compound, symmetry, system, method, min. optical phonon freq. at Γ (imag. as negative) [1/cm]
RuPdPtNi, Pmmm, -, SevenNet-0 (machine-learned potential), -32.70
TiSnSe₄, P3m1, [0001] axis strained uniaxially by +1.5%, PBE+D3(BJ), 20.42
2H-InAs, -, -, PET-OMAD-S (machine-learned potential), 40.25
Au₂Pb, Fd3̄m, +1.6% equibiaxial strain in (001), GGA-PBEsol, -27.03